Computed values

With r2SCAN, we obtain for tetragonal Sc3GeS2 in I4/mmm, #139 a bulk modulus B of 94 GPa.
Calculations on the (310) surface of Fe9Ga in P4/m with r2SCAN yield a work function of 4.83 eV.